DFT results

mBJ run on tetragonal ordered Ga0.8Al0.2As (I-4) finished: directionally averaged hole effective mass (harmonic mean) = 0.206 m₀
r2SCAN run on hcp Fe finished: near-Fermi-level density of states (DOS, window half-width ≈ 0.4 eV) = 1.222 states/eV per atom, Γ-point frequency of the computational cell's topmost phonon branch = 345.6 cm-1